Calculated properties

r2SCAN run on Si3N4 (space group P31c), α-Si3N4-type structure, pulled along [2-1-10], all other stress components zero finished: [01-10] lateral strain at a longitudinal tensile strain of 1% = -0.3 %, [01-10] lateral strain at a longitudinal tensile strain of 2.5% = -0.7 %, [01-10] lateral strain at a longitudinal tensile strain of 5% = -1.5 %, [01-10] lateral strain at a longitudinal tensile strain of 7.5% = -2.2 %, [01-10] lateral strain at a longitudinal tensile strain of 10% = -3.0 %, [01-10] lateral strain at a longitudinal tensile strain of 12.5% = -3.7 %
r2SCAN run on Mo (space group Im-3m), ordered substitutional alloy with Re occupying 1/16 of the Mo sites, uncharged Mo15Re ordered cell, symmetry Pm-3m, pulled along [100] under uniaxial stress finished: [010] lateral strain at a longitudinal tensile strain of 1% = -0.3 %, [010] lateral strain at a longitudinal tensile strain of 2.5% = -0.6 %, [010] lateral strain at a longitudinal tensile strain of 5% = -1.2 %, [010] lateral strain at a longitudinal tensile strain of 7.5% = -1.8 %, [010] lateral strain at a longitudinal tensile strain of 10% = -2.5 %, [010] lateral strain at a longitudinal tensile strain of 12.5% = -3.3 %